Relaxed structures from a DFT study of Sn on P's site in InAl3P4 (P-43m)

They can include metastable forms and reference structures, such as a clean host or a free molecule. Learned potentials proposed many of the starting structures, and made any amorphous part.

A periodic cell (Al18In6P23Sn, charge -1), relaxed in r2SCAN with forces of up to 0.21 eV/Å left:
48
Lattice="-5.5794 -5.5794 5.5794 -5.5794 5.5794 5.5794 -5.5794 0 -11.1589" pbc="T T T"
P -7.089 1.467 -7.018
Al -8.283 -2.679 -5.699
In -11.143 -0.02 -5.571
In -5.549 0.047 -5.624
Al -8.392 2.788 -5.569
P -6.987 -1.398 -4.15
Sn -9.685 -4.106 -4.106
P -9.697 1.45 -4.124
Al -5.6 -2.78 -2.787
Al -8.367 -0.006 -2.793
Al -2.789 -0.016 -2.818
Al -5.543 2.747 -2.802
Al -11.144 2.786 -2.819
Al -11.27 -2.678 -2.703
P -4.118 -1.467 -1.468
P -7.028 1.446 -1.458
P -12.574 1.463 -1.495
P -7 -4.14 -1.419
P -9.722 -1.395 -1.409
P -9.699 4.05 -1.401
Al -8.364 -2.775 -0.019
In -11.177 0.046 0.047
In -5.571 -0.018 -0.017
Al -8.371 2.739 0.032
P -9.664 -4.128 1.431
P -7.042 -1.442 1.449
P -4.122 1.464 1.402
P -12.565 -1.518 1.459
P -9.702 1.455 1.514
P -7.028 4.092 1.455
Al -2.782 0.033 2.727
Al -5.597 -2.774 2.791
Al -8.367 -0.01 2.81
Al -5.569 2.755 2.773
Al -13.861 -0.131 2.886
P -4.12 -1.391 4.049
P -7.071 -4.129 4.076
P -9.707 -1.463 4.123
P -7.028 1.443 4.131
P -4.131 4.081 4.083
In -5.623 5.534 5.519
Al -8.355 -2.784 5.559
In -11.139 -0.011 5.61
Al -8.384 2.766 5.581
P -7.099 -1.397 7.035
P -7.064 4.088 7.016
P -9.726 1.472 7.054
Al -8.405 0.033 8.387

A periodic cell (Al18In6P23Sn, charge +1), relaxed in r2SCAN:
48
Lattice="-5.5794 -5.5794 5.5794 -5.5794 5.5794 5.5794 -5.5794 0 -11.1589" pbc="T T T"
P -7.083 -1.478 -9.637
P -7.109 1.453 -6.991
Al -8.25 -2.641 -5.76
In -5.522 0.044 -5.617
Al -8.382 2.777 -5.534
P -6.992 -1.399 -4.163
P -9.71 1.454 -4.128
Sn -9.577 -4.006 -4.019
Al -5.583 -2.782 -2.823
Al -8.368 -0.002 -2.818
Al -2.798 -0.008 -2.808
Al -5.543 2.74 -2.789
Al -11.116 2.774 -2.791
Al -11.423 -2.685 -2.742
P -7.048 -4.121 -1.488
P -9.725 -1.476 -1.509
P -4.131 -1.45 -1.465
P -7.04 1.442 -1.464
P -12.574 1.461 -1.512
P -15.247 -1.423 -1.435
P -9.686 4.046 -1.395
Al -8.377 -2.784 -0.029
In -11.164 0.007 -0.006
In -5.587 0.004 -0.009
Al -8.354 2.74 0.042
P -9.662 -4.117 1.441
P -12.532 -1.538 1.434
P -7.064 -1.431 1.43
P -4.146 1.492 1.433
P -9.71 1.434 1.467
P -7.029 4.133 1.459
Al -5.605 -2.739 2.757
Al -8.375 0.008 2.794
Al -2.833 0.064 2.769
Al -5.592 2.804 2.793
Al -13.842 -0.229 2.862
P -7.07 -4.055 4.116
P -9.72 -1.441 4.104
P -4.151 -1.39 4.053
P -7.037 1.469 4.133
In -5.85 5.382 5.402
Al -8.425 -2.737 5.582
In -11.17 0.003 5.564
In -5.58 0.007 5.579
Al -8.401 2.783 5.572
P -7.144 -1.356 7.008
P -9.766 1.488 7.026
Al -8.415 0.088 8.354

A periodic cell (Al18In6P23Sn, charge +1, atomic moments summing to 1.1 μB), relaxed in r2SCAN:
48
Lattice="-5.5794 -5.5794 5.5794 -5.5794 5.5794 5.5794 -5.5794 0 -11.1589" pbc="T T T"
P -7.12 1.434 -6.975
Al -8.161 -2.68 -5.768
In -11.16 -0.007 -5.57
In -5.543 0.04 -5.598
Al -8.405 2.783 -5.55
Sn -9.675 -4.037 -4.082
P -6.989 -1.425 -4.137
P -9.701 1.441 -4.129
Al -8.37 -0.005 -2.802
Al -2.787 -0.015 -2.805
Al -5.547 2.744 -2.788
Al -11.119 2.783 -2.83
Al -11.386 -2.683 -2.651
P -15.267 -1.456 -1.466
P -9.711 -1.452 -1.456
P -4.112 -1.452 -1.457
P -12.533 1.434 -1.527
P -7.035 1.442 -1.463
P -7.01 -4.103 -1.447
P -9.7 4.094 -1.438
Al -8.374 -2.779 0
In -11.13 0.024 0.015
In -5.58 -0.007 -0.009
Al -8.351 2.761 0.016
P -9.67 -4.131 1.447
P -12.543 -1.516 1.423
P -7.045 -1.439 1.447
P -4.139 1.461 1.44
P -1.492 -1.477 1.487
P -9.691 1.457 1.473
P -7.029 4.118 1.454
Al -5.599 -2.774 2.771
Al -8.365 0.002 2.798
Al -2.824 0.021 2.773
Al -11.133 2.803 2.78
Al -5.585 2.781 2.789
Al -13.728 -0.201 2.936
P -7.075 -4.088 4.098
P -9.711 -1.454 4.111
P -4.14 -1.446 4.099
P -7.03 1.451 4.132
In -5.746 5.459 5.451
Al -8.404 -2.775 5.579
In -11.14 -0.016 5.595
Al -8.378 2.778 5.572
P -7.108 -1.406 7.022
P -9.729 1.48 7.033
Al -8.403 0.043 8.357

A periodic cell (Al18In6P23Sn, charge +3), relaxed in r2SCAN with forces of up to 0.12 eV/Å left:
48
Lattice="-5.5794 -5.5794 5.5794 -5.5794 5.5794 5.5794 -5.5794 0 -11.1589" pbc="T T T"
P -7.082 -1.466 -9.648
P -7.188 1.388 -6.923
Al -8.13 -2.602 -5.715
In -5.46 0.12 -5.615
Al -8.476 2.768 -5.537
P -6.887 -1.327 -4.181
P -9.746 1.438 -4.115
Sn -9.317 -3.718 -3.602
Al -8.314 0.042 -2.869
Al -2.778 -0.018 -2.79
Al -5.525 2.729 -2.808
Al -11.167 2.758 -2.82
Al -11.592 -2.683 -2.572
P -7.17 -4.071 -1.665
P -9.666 -1.531 -1.613
P -4.121 -1.466 -1.478
P -12.611 1.438 -1.522
P -7.018 1.451 -1.478
P -15.282 -1.414 -1.435
P -9.746 4.021 -1.387
In -11.173 0.019 -0.06
Al -8.362 -2.761 -0.005
In -5.554 0.01 -0.023
Al -8.345 2.712 0.029
P -9.61 -4.097 1.449
P -12.538 -1.555 1.362
P -7.019 -1.439 1.411
P -9.687 1.378 1.424
P -7.052 4.122 1.44
P -4.143 1.475 1.458
Al -11.094 2.817 2.681
Al -5.605 -2.772 2.768
Al -8.342 -0.018 2.778
Al -2.869 -0.001 2.784
Al -5.6 2.793 2.794
Al -13.589 -0.535 3.128
P -7.065 -4.069 4.123
P -9.712 -1.453 4.078
P -4.15 -1.472 4.118
P -7.04 1.449 4.12
Al -8.375 2.787 5.549
In -5.789 5.459 5.475
Al -8.434 -2.776 5.582
In -11.137 -0.061 5.58
In -5.582 -0.002 5.564
P -7.119 -1.404 7.002
P -9.767 1.495 6.987
Al -8.448 0.05 8.332

A periodic cell (Al18In6P23Sn, charge +3, atomic moments summing to 1 μB), relaxed in r2SCAN:
48
Lattice="-5.5794 -5.5794 5.5794 -5.5794 5.5794 5.5794 -5.5794 0 -11.1589" pbc="T T T"
P -7.054 -1.466 -9.659
P -7.091 1.413 -6.999
Al -8.142 -2.542 -5.883
In -5.518 0.044 -5.598
Al -8.399 2.756 -5.556
P -7.017 -1.437 -4.127
P -9.712 1.438 -4.137
Sn -9.331 -3.834 -3.742
Al -8.367 0.035 -2.804
Al -2.782 -0.027 -2.787
Al -5.533 2.724 -2.773
Al -11.133 2.757 -2.826
Al -11.485 -2.547 -2.579
P -7.098 -4.104 -1.531
P -15.234 -1.454 -1.464
P -9.695 -1.457 -1.475
P -4.127 -1.457 -1.461
P -12.588 1.424 -1.522
P -7.031 1.443 -1.456
P -9.737 4.017 -1.382
Al -8.388 -2.794 0.022
In -11.172 0.039 0.025
In -5.583 -0.013 -0.009
Al -8.339 2.728 0.049
P -12.527 -1.563 1.405
P -7.052 -1.452 1.432
P -4.146 1.472 1.429
P -9.666 -4.147 1.466
P -9.689 1.42 1.471
P -7.035 4.127 1.454
Al -5.605 -2.774 2.747
Al -2.831 0.043 2.74
Al -8.355 -0.017 2.797
Al -11.115 2.786 2.76
Al -5.589 2.784 2.778
Al -13.709 -0.407 3.012
P -7.05 -4.073 4.118
P -9.708 -1.457 4.097
P -4.17 -1.404 4.057
P -7.039 1.464 4.115
In -5.797 5.371 5.37
Al -8.419 -2.776 5.577
In -11.144 -0.044 5.577
In -5.589 0.026 5.563
Al -8.38 2.784 5.554
P -7.111 -1.385 6.987
P -9.755 1.491 6.998
Al -8.435 0.054 8.319

A periodic cell (Al18In6P23Sn, atomic moments summing to 0.6 μB), relaxed in r2SCAN:
48
Lattice="-5.5794 -5.5794 5.5794 -5.5794 5.5794 5.5794 -5.5794 0 -11.1589" pbc="T T T"
P -7.102 1.459 -7.005
Al -8.278 -2.664 -5.743
In -5.547 0.036 -5.618
Al -8.39 2.786 -5.555
P -7.006 -1.405 -4.157
Sn -9.647 -4.068 -4.087
P -9.712 1.456 -4.132
Al -5.596 -2.78 -2.807
Al -8.374 0.003 -2.808
Al -2.797 -0.006 -2.814
Al -11.137 2.783 -2.807
Al -5.553 2.75 -2.799
Al -11.353 -2.684 -2.727
P -15.27 -1.452 -1.466
P -4.127 -1.454 -1.47
P -9.727 -1.435 -1.467
P -7.037 1.446 -1.46
P -12.575 1.462 -1.505
P -7.026 -4.126 -1.449
P -9.698 4.057 -1.408
Al -8.38 -2.778 -0.025
In -11.169 0.021 0.013
In -5.581 -0.003 -0.015
Al -8.368 2.75 0.03
P -9.677 -4.124 1.434
P -12.557 -1.519 1.443
P -7.06 -1.431 1.435
P -4.143 1.483 1.42
P -1.498 -1.472 1.48
P -9.713 1.45 1.479
P -7.034 4.118 1.455
Al -5.607 -2.754 2.765
Al -8.383 0.004 2.795
Al -2.819 0.052 2.752
Al -5.586 2.792 2.788
Al -13.854 -0.168 2.872
P -4.149 -1.387 4.049
P -7.079 -4.083 4.093
P -9.722 -1.447 4.11
P -7.043 1.462 4.124
In -5.738 5.475 5.464
Al -8.402 -2.755 5.568
In -11.16 0.002 5.586
In -5.583 0.003 5.578
Al -8.392 2.786 5.574
P -7.123 -1.377 7.015
P -9.745 1.483 7.035
Al -8.409 0.062 8.364

A periodic cell (Al18In6P23Sn, charge +2, atomic moments summing to 0.5 μB), relaxed in r2SCAN:
48
Lattice="-5.5794 -5.5794 5.5794 -5.5794 5.5794 5.5794 -5.5794 0 -11.1589" pbc="T T T"
P -7.065 -1.469 -9.641
P -7.133 1.421 -6.958
Al -8.148 -2.661 -5.802
In -11.157 -0.002 -5.576
In -5.524 0.046 -5.598
Al -8.402 2.773 -5.53
P -6.985 -1.421 -4.147
P -9.705 1.438 -4.128
Sn -9.532 -3.927 -3.944
Al -8.361 0.001 -2.815
Al -2.793 -0.015 -2.804
Al -5.539 2.735 -2.779
Al -11.106 2.772 -2.819
Al -11.456 -2.688 -2.648
P -7.047 -4.095 -1.491
P -9.707 -1.484 -1.504
P -4.117 -1.452 -1.456
P -12.536 1.427 -1.541
P -7.034 1.438 -1.462
P -15.244 -1.425 -1.436
P -9.7 4.065 -1.409
Al -8.379 -2.779 -0.001
In -11.137 0.013 -0.003
In -5.579 -0.001 -0.005
Al -8.339 2.743 0.035
P -9.664 -4.124 1.45
P -12.525 -1.536 1.415
P -7.048 -1.44 1.438
P -4.138 1.472 1.448
P -9.691 1.433 1.463
P -7.027 4.128 1.46
Al -5.597 -2.76 2.759
Al -8.358 0.002 2.797
Al -2.839 0.032 2.783
Al -11.123 2.8 2.757
Al -5.585 2.792 2.794
Al -13.713 -0.292 2.964
P -7.071 -4.06 4.11
P -9.71 -1.449 4.103
P -4.145 -1.442 4.092
P -7.027 1.461 4.135
In -5.843 5.388 5.382
Al -8.424 -2.759 5.587
In -11.149 -0.021 5.578
Al -8.382 2.78 5.57
P -7.117 -1.396 7.012
P -9.748 1.486 7.02
Al -8.408 0.061 8.339

A periodic cell (Al18In6P23Sn, charge +2, atomic moments summing to 1.5 μB), relaxed in r2SCAN:
48
Lattice="-5.5794 -5.5794 5.5794 -5.5794 5.5794 5.5794 -5.5794 0 -11.1589" pbc="T T T"
P -7.097 1.431 -7.004
Al -8.167 -2.549 -5.853
In -5.547 0.037 -5.59
Al -8.416 2.783 -5.566
P -7.028 -1.432 -4.127
P -9.719 1.451 -4.137
Sn -9.638 -4.044 -4.049
Al -8.382 0.028 -2.806
Al -2.799 -0.018 -2.801
Al -11.149 2.785 -2.837
Al -5.558 2.751 -2.785
Al -11.441 -2.55 -2.582
P -4.135 -1.453 -1.469
P -9.704 -1.435 -1.453
P -12.588 1.438 -1.511
P -7.045 1.452 -1.467
P -7.026 -4.108 -1.446
P -9.735 4.066 -1.418
Al -8.385 -2.792 0.011
In -11.163 0.04 0.028
In -5.595 -0.01 -0.022
Al -8.356 2.755 0.023
P -12.572 -1.512 1.421
P -7.058 -1.442 1.433
P -4.159 1.475 1.418
P -7.045 4.129 1.446
P -9.689 -4.132 1.455
P -1.493 -1.461 1.468
P -9.698 1.449 1.468
Al -2.83 0.046 2.727
Al -5.617 -2.775 2.751
Al -8.372 -0.007 2.79
Al -11.143 2.787 2.774
Al -5.606 2.785 2.77
Al -13.728 -0.256 3.005
P -7.072 -4.089 4.093
P -9.717 -1.452 4.101
P -4.174 -1.397 4.055
P -7.051 1.463 4.111
In -5.725 5.461 5.43
Al -8.416 -2.783 5.559
In -11.138 -0.025 5.595
In -5.598 0.031 5.566
Al -8.388 2.791 5.551
P -7.108 -1.395 6.991
P -9.737 1.493 7.016
Al -8.431 0.049 8.336
P -9.689 -1.464 9.67

A periodic cell (Al18In6P23Sn, charge +5), relaxed in r2SCAN:
48
Lattice="-5.5794 -5.5794 5.5794 -5.5794 5.5794 5.5794 -5.5794 0 -11.1589" pbc="T T T"
P -7.057 -1.463 -9.679
P -7.138 1.379 -7.005
Al -8.035 -2.431 -6.093
In -5.489 0.082 -5.655
Al -8.454 2.749 -5.572
P -9.732 1.421 -4.155
P -7.063 -1.51 -4.125
Sn -8.912 -3.325 -3.344
Al -11.14 2.755 -2.876
Al -2.779 -0.041 -2.783
Al -8.383 0.076 -2.81
Al -5.552 2.712 -2.784
Al -11.686 -2.436 -2.462
P -12.583 1.394 -1.563
P -7.088 -4.119 -1.521
P -9.706 -1.518 -1.502
P -4.122 -1.46 -1.46
P -7.038 1.433 -1.464
P -9.76 4.012 -1.407
In -5.593 -0.032 -0.02
Al -8.345 2.718 0.031
Al -8.39 -2.822 0.087
In -11.231 0.087 0.077
P -12.558 -1.575 1.382
P -7.053 -1.46 1.429
P -4.174 1.466 1.405
P -7.059 4.11 1.444
P -9.696 -4.183 1.482
P -9.664 1.392 1.452
Al -5.625 -2.804 2.737
Al -2.871 0.029 2.688
Al -8.344 -0.037 2.801
Al -11.045 2.76 2.768
Al -5.601 2.764 2.767
Al -13.574 -0.52 3.148
P -4.208 -1.403 4.038
P -7.056 -4.092 4.107
P -9.716 -1.478 4.07
P -7.048 1.454 4.104
In -5.797 5.378 5.362
Al -8.374 2.775 5.541
Al -8.438 -2.817 5.551
In -5.612 0.027 5.552
In -11.064 -0.128 5.654
P -7.136 -1.396 6.953
P -9.753 1.502 6.988
Al -8.472 0.041 8.293
P -9.678 -1.457 9.678

A periodic cell (Al18In6P23Sn, charge +4, atomic moments summing to 0.5 μB), relaxed in r2SCAN:
48
Lattice="-5.5794 -5.5794 5.5794 -5.5794 5.5794 5.5794 -5.5794 0 -11.1589" pbc="T T T"
P -7.065 -1.461 -9.667
P -7.151 1.388 -6.967
Al -8.122 -2.549 -5.862
In -5.498 0.085 -5.616
Al -8.459 2.757 -5.557
P -6.976 -1.403 -4.147
P -9.739 1.434 -4.135
Sn -9.147 -3.563 -3.436
Al -2.784 -0.022 -2.794
Al -8.346 0.065 -2.838
Al -5.529 2.72 -2.797
Al -11.154 2.76 -2.844
Al -11.616 -2.544 -2.514
P -7.136 -4.092 -1.608
P -9.68 -1.503 -1.549
P -4.121 -1.462 -1.474
P -15.265 -1.443 -1.468
P -12.603 1.421 -1.536
P -7.025 1.45 -1.472
P -9.758 4.022 -1.393
Al -8.375 -2.785 0.034
In -5.575 -0.012 -0.027
In -11.2 0.054 0.008
Al -8.347 2.717 0.029
P -12.542 -1.566 1.372
P -7.034 -1.45 1.42
P -9.68 1.392 1.44
P -4.156 1.463 1.429
P -7.057 4.119 1.44
P -9.652 -4.137 1.453
Al -2.861 0.017 2.739
Al -11.078 2.798 2.718
Al -5.611 -2.785 2.751
Al -8.34 -0.023 2.785
Al -5.598 2.775 2.771
Al -13.57 -0.549 3.149
P -7.061 -4.078 4.109
P -9.706 -1.463 4.073
P -4.174 -1.438 4.081
P -7.041 1.455 4.11
In -5.809 5.393 5.38
Al -8.374 2.783 5.543
Al -8.432 -2.798 5.57
In -11.097 -0.097 5.616
In -5.595 0.016 5.555
P -7.122 -1.399 6.976
P -9.758 1.498 6.986
Al -8.456 0.047 8.312

A periodic cell (Al18In6P23Sn, charge +3), relaxed in r2SCAN:
48
Lattice="-5.5794 -5.5794 5.5794 -5.5794 5.5794 5.5794 -5.5794 0 -11.1589" pbc="T T T"
P -7.166 1.413 -6.985
Al -8.141 -2.674 -5.868
In -5.57 0.069 -5.611
Al -8.449 2.768 -5.576
P -7.045 -1.421 -4.161
P -9.733 1.435 -4.168
Sn -9.286 -3.801 -3.732
Al -5.565 -2.757 -2.858
Al -11.142 2.766 -2.885
Al -8.402 0.033 -2.823
Al -2.82 -0.019 -2.807
Al -5.557 2.72 -2.802
Al -11.437 -2.689 -2.604
P -7.212 -4.066 -1.629
P -12.557 1.416 -1.602
P -9.741 -1.423 -1.478
P -4.162 -1.449 -1.472
P -7.065 1.454 -1.478
P -9.782 4.047 -1.413
Al -8.444 -2.753 0.003
In -5.612 0.008 -0.019
In -11.185 0.061 -0.008
Al -8.382 2.729 0.028
P -9.692 -4.142 1.436
P -12.55 -1.549 1.368
P -7.072 -1.448 1.415
P -4.169 1.468 1.431
P -7.074 4.13 1.432
P -1.503 -1.452 1.479
P -9.727 1.435 1.461
Al -5.626 -2.775 2.735
Al -8.377 -0.002 2.777
Al -2.871 0.018 2.756
Al -5.612 2.787 2.769
Al -13.577 -0.536 3.139
P -7.093 -4.068 4.086
P -9.734 -1.456 4.074
P -4.173 -1.469 4.079
P -7.053 1.455 4.111
In -5.831 5.407 5.359
Al -8.399 2.792 5.532
Al -8.44 -2.778 5.572
In -11.16 -0.053 5.57
In -5.609 -0.013 5.553
P -7.097 -1.445 6.995
P -9.769 1.488 6.975
Al -8.426 0.028 8.287
P -9.691 -1.426 9.681

A periodic cell (Al18In6P23Sn, charge +3), relaxed in r2SCAN:
48
Lattice="-5.5794 -5.5794 5.5794 -5.5794 5.5794 5.5794 -5.5794 0 -11.1589" pbc="T T T"
P -7.07 1.448 -7.056
Al -8.088 -2.589 -6.046
In -5.59 0.037 -5.631
Al -8.369 2.775 -5.614
P -9.682 1.457 -4.198
P -7.18 -1.519 -4.105
Sn -9.155 -3.714 -3.756
Al -11.102 2.781 -2.916
Al -5.569 -2.749 -2.787
Al -2.798 -0.017 -2.789
Al -8.441 0.064 -2.761
Al -5.54 2.718 -2.78
Al -11.284 -2.579 -2.623
P -7.205 -4.055 -1.567
P -12.514 1.416 -1.628
P -15.223 -1.425 -1.493
P -7.056 1.468 -1.456
P -4.16 -1.415 -1.446
P -9.755 -1.313 -1.353
P -9.757 4.069 -1.443
Al -8.475 -2.739 0.032
In -5.622 0.016 0.009
Al -8.371 2.766 0.034
In -11.184 0.129 0.074
P -12.494 -1.57 1.374
P -7.088 -1.439 1.44
P -4.154 1.491 1.417
P -7.052 4.144 1.445
P -9.715 -4.185 1.454
P -1.466 -1.431 1.458
P -9.719 1.506 1.507
Al -5.618 -2.767 2.72
Al -2.823 0.063 2.718
Al -8.378 0.026 2.792
Al -5.582 2.806 2.77
Al -13.63 -0.443 2.993
P -4.176 -1.408 4.035
P -7.059 -4.062 4.094
P -9.715 -1.447 4.083
P -7.034 1.483 4.106
In -5.755 5.422 5.349
Al -8.384 2.812 5.53
Al -8.404 -2.76 5.572
In -11.16 -0.041 5.563
In -5.6 0.024 5.558
P -7.063 -1.422 6.994
P -9.754 1.502 6.968
Al -8.406 0.038 8.264

A periodic cell (Al18In6P23Sn, charge +1), relaxed in r2SCAN with forces of up to 0.14 eV/Å left:
48
Lattice="-5.5794 -5.5794 5.5794 -5.5794 5.5794 5.5794 -5.5794 0 -11.1589" pbc="T T T"
P -7.061 1.442 -7.012
Al -8.212 -2.618 -5.732
In -11.152 0.01 -5.582
In -5.487 0.064 -5.605
Al -8.357 2.745 -5.561
P -6.963 -1.36 -4.156
P -9.696 1.451 -4.132
P -12.665 4.068 -4.061
Sn -9.551 -3.993 -4.004
Al -5.58 -2.763 -2.827
Al -8.353 0.016 -2.8
Al -2.764 -0.02 -2.774
Al -11.133 2.739 -2.791
Al -5.521 2.728 -2.775
Al -11.356 -2.648 -2.708
P -7.123 -4.112 -1.559
P -15.232 -1.462 -1.452
P -4.126 -1.457 -1.451
P -9.715 -1.418 -1.462
P -12.595 1.45 -1.5
P -7.021 1.447 -1.441
P -9.709 4.016 -1.389
Al -8.383 -2.767 -0.019
In -11.17 0.032 0.016
In -5.571 -0.002 0.01
Al -8.353 2.734 0.054
P -12.509 -1.573 1.419
P -7.046 -1.445 1.445
P -4.122 1.476 1.44
P -9.621 -4.123 1.468
P -9.709 1.438 1.49
P -7.025 4.123 1.463
Al -5.587 -2.756 2.776
Al -13.871 -0.329 2.822
Al -8.37 -0.005 2.798
Al -2.805 0.046 2.772
Al -5.576 2.786 2.787
P -9.704 -1.454 4.117
P -4.133 -1.397 4.069
P -7.033 1.463 4.126
P -7.014 -4.085 4.165
In -11.206 -0.007 5.529
In -5.757 5.346 5.473
Al -8.393 -2.748 5.599
Al -8.402 2.763 5.573
P -7.113 -1.361 7.021
P -9.787 1.464 7.008
Al -8.423 0.067 8.348

A periodic cell (Al36In12P47Sn, charge -1), relaxed in r2SCAN:
96
Lattice="5.5794 11.1589 5.5794 5.5794 5.5794 -11.1589 -5.5794 11.1589 -5.5794" pbc="T T T"
Sn 1.477 18.227 -15.259
Al 2.871 16.622 -13.866
P 1.455 15.228 -12.569
Al 2.789 8.372 -11.162
In 0.007 11.181 -11.163
In 0.008 16.769 -11.197
Al 2.786 19.54 -11.173
Al 2.799 13.925 -11.142
P 4.061 9.757 -9.699
P 1.463 12.627 -9.703
P 7.037 12.617 -9.699
P -1.442 15.304 -9.73
P 4.129 15.288 -9.709
P 1.46 18.209 -9.708
P 4.121 20.873 -9.708
Al -0.002 8.38 -8.371
Al 2.749 11.179 -8.36
Al 0.018 13.966 -8.413
Al 5.574 13.95 -8.371
Al 2.791 16.742 -8.38
Al 5.582 19.539 -8.377
Al 2.785 22.323 -8.37
Al 5.573 25.116 -8.377
Al 5.46 8.467 -8.278
P -1.418 12.637 -7.111
P 1.458 15.29 -7.05
P 4.12 18.208 -7.05
P 4.047 7.057 -6.996
P 1.429 9.724 -7.021
P 7.007 9.76 -6.987
P 4.106 12.629 -7.038
P 7.029 15.28 -7.037
P 1.451 20.871 -7.036
P 7.029 20.872 -7.036
P 4.114 23.781 -7.041
Al -2.702 14.046 -5.697
Al 2.788 2.8 -5.58
In -0.004 5.603 -5.573
Al 2.744 8.387 -5.559
In -0.04 11.19 -5.571
Al 8.352 13.94 -5.57
Al 2.781 13.959 -5.581
In 0.035 16.78 -5.595
In 5.578 16.75 -5.588
Al 2.801 19.545 -5.586
In 5.563 11.201 -5.543
P -1.409 15.339 -4.152
P 1.454 7.048 -4.114
P -1.411 9.65 -4.124
P 4.107 9.711 -4.12
P 1.449 12.63 -4.118
P 7.022 12.632 -4.096
P 4.123 15.291 -4.129
P 9.665 15.255 -4.13
P 1.483 18.212 -4.137
P 7.03 18.201 -4.124
P 4.134 20.877 -4.138
Al -0.005 2.792 -2.79
Al -2.791 5.583 -2.792
Al 2.798 5.6 -2.829
Al 0.014 8.347 -2.779
Al 5.577 8.38 -2.797
Al 2.777 11.163 -2.788
Al -0.017 13.961 -2.792
Al 5.572 13.966 -2.778
Al -2.793 16.727 -2.792
Al 2.788 16.743 -2.795
Al 8.365 16.738 -2.794
Al 0.008 19.519 -2.807
Al 2.785 22.317 -2.794
P 1.459 4.178 -1.519
P -1.454 7.03 -1.453
P 4.12 7.05 -1.472
P 4.107 12.629 -1.459
P 1.451 15.293 -1.458
P -1.472 18.207 -1.471
P 4.117 18.202 -1.466
P 1.451 20.833 -1.495
P 1.45 9.708 -1.449
P -1.432 12.611 -1.431
P 7.022 15.297 -1.445
In 0.006 5.562 0.008
Al 2.786 8.371 -0.004
In 0.018 11.184 0.019
In 5.571 11.171 -0.001
Al 2.781 13.96 0.004
In -0.011 16.755 -0.01
Al 2.781 19.536 -0.005
P 4.122 9.702 1.449
P 4.123 15.293 1.448
P 1.468 12.624 1.468
P 7.034 12.621 1.45
P 1.453 18.196 1.453
Al 2.784 11.16 2.784
P 4.084 12.622 4.085
In 5.526 11.116 5.524

A periodic cell (Al36In12P47Sn, charge +1), relaxed in r2SCAN:
96
Lattice="5.5794 11.1589 5.5794 5.5794 5.5794 -11.1589 -5.5794 11.1589 -5.5794" pbc="T T T"
Al 2.792 11.153 -13.943
Al 0.027 13.911 -13.922
P 1.455 15.207 -12.546
In -0.001 11.184 -11.159
In 0.011 16.76 -11.18
Al 2.781 19.511 -11.184
Al 2.82 13.915 -11.125
P 4.034 9.789 -9.735
P 1.462 12.63 -9.705
P -1.446 15.299 -9.731
P 4.143 15.294 -9.705
P 1.462 18.201 -9.713
P 4.11 20.863 -9.732
Al -0.008 8.382 -8.364
Al -2.762 11.192 -8.403
Al 2.74 11.196 -8.354
Al 0.039 13.99 -8.421
Al 5.587 13.959 -8.37
Al 2.799 16.745 -8.38
Al 5.564 19.536 -8.389
Al 2.784 22.303 -8.376
Al 5.297 8.432 -8.319
P 7.01 9.654 -7.103
P -1.384 12.633 -7.128
P 7.005 20.873 -7.05
P 4.016 7.026 -6.97
P 1.438 9.719 -7.028
P 4.121 12.628 -7.048
P 1.47 15.301 -7.041
P 7.042 15.3 -7.03
P 4.117 18.21 -7.048
P 1.45 20.863 -7.037
P 4.104 23.77 -7.049
Al -2.675 14.066 -5.797
In 10.92 16.58 -5.754
Al 2.791 2.798 -5.587
In -0.004 5.592 -5.578
In -0.013 11.189 -5.578
In 5.571 11.162 -5.602
Al 8.352 13.938 -5.586
Al 2.792 13.958 -5.584
In 0.034 16.787 -5.594
In 5.562 16.752 -5.588
Al 2.796 19.543 -5.587
Al 8.315 19.562 -5.572
Al -2.763 8.345 -5.548
Al 2.737 8.399 -5.546
P -1.432 15.304 -4.155
P 1.457 7.039 -4.122
P -1.372 9.635 -4.129
P 4.13 9.711 -4.133
P 1.464 12.622 -4.13
P 7.035 12.608 -4.129
P 4.125 15.285 -4.132
P 9.686 15.267 -4.059
P 1.478 18.224 -4.105
P 7.015 18.203 -4.127
P 4.129 20.868 -4.136
Sn -3.993 12.718 -4.02
Al 0.025 2.827 -2.828
Al 2.817 5.615 -2.839
Al 0.04 8.33 -2.767
Al 5.586 8.376 -2.802
Al 2.79 11.159 -2.798
Al 0.003 13.944 -2.808
Al 5.566 13.944 -2.796
Al 2.793 16.731 -2.792
Al 8.31 16.753 -2.769
Al 0.001 19.54 -2.788
Al -2.677 10.94 -2.685
P 1.458 4.203 -1.535
P -1.454 7.031 -1.457
P 4.13 7.055 -1.468
P 1.469 9.705 -1.452
P -1.442 12.603 -1.462
P 4.11 12.619 -1.468
P 1.448 15.284 -1.465
P 7.012 15.271 -1.456
P -1.462 18.2 -1.466
P 4.114 18.196 -1.466
P 1.509 20.896 -1.426
In 0.019 5.589 0.001
Al 2.803 8.378 0.001
In 0.028 11.164 0.007
In 5.581 11.176 -0.017
Al 2.786 13.952 -0.012
In -0.003 16.736 -0.011
P 7.038 12.623 1.446
P 4.112 15.291 1.441
P 1.467 7.051 1.458
P 4.139 9.722 1.459
P 1.465 12.632 1.462
P 1.456 18.18 1.453
Al 2.785 5.575 2.762
Al 2.778 11.166 2.772
P 4.101 12.693 4.099
